Simulation summary

compound & symmetry & system & theory & remark & ΔEf [eV atom⁻¹] \\
\hline
AuSnBi & P3m1, no. 156 & - & OFR2 & doubtful: it includes the strain energy of another functional's geometry & -0.05 \\
Rh4InSe8 & F-43m, no. 216 & - & OFR2 & doubtful: it includes the strain energy of another functional's geometry & -0.48 \\
Mo2SeTe3 & Cm & - & LDA & doubtful: it includes the strain energy of another functional's geometry & -0.39 \\
YIn2Sc3Pd6 & Immm, no. 71 & - & PET-MAD-S 1.6 (machine-learned potential) & - & -0.86 \\
Cd3HgS2Te2 & P3m1 & - & r2SCAN+D3(BJ) & doubtful: it includes the strain energy of another functional's geometry & -0.53 \\
ordered Sb2S1.5Te1.5 & P2/m, no. 10 & free-standing 2D crystal, 1L & LDA & doubtful: it includes the strain energy of another functional's geometry & -0.15 \\
K3Sb2 & C2/c, no. 15 & - & PET-OMAD-S (machine-learned potential) & - & -0.40 \\
Mg3Au4Zn & P4/mmm & - & rev-vdW-DF2 & doubtful: it includes the strain energy of another functional's geometry & -0.51 \\